Calculated properties

When CuAgNiCo (#25) (uniaxial strain ε = -1% along [001]) is calculated with PBEsol, the orbital part of the moment on the most strongly magnetic element is 0.122 μB, the E(ε) − E(0) is 0.710 meV per atom and the uniaxial normal stress (compression negative) is -1.649 GPa. We ran r2SCAN on Co$_4$VHf$_3$ (#123) (remark: doubtful) and found that its orbital part of the moment on the most strongly magnetic element is 0.059 μB.